Ag9Ga2Sn [P4/mmm]; DFT-r2SCAN (remark: doubtful); density of states within about 0.4 eV of the Fermi level: 0.330 states/eV per atom
ZrCuGe [I4/mmm]; PET-OMAD-S (machine-learned potential); elastic constant C44: 70.82 GPa; Poisson's ratio (Hill average): 0.256